{"formula": "Mn6Ga2SnSi3", "sg": "Cmmm", "xc": "PBEsol", "energy of mixing from Mn2GaSi and Mn2SnSi in the P4/mmm structure [meV/atom]": 3.654, "Poisson's ratio (Hill average)": 0.373, "longitudinal speed of sound in a polycrystal [km/s]": 5.430, "transverse speed of sound in a polycrystal [km/s]": 2.445, "elastic Debye temperature [K]": 355.0}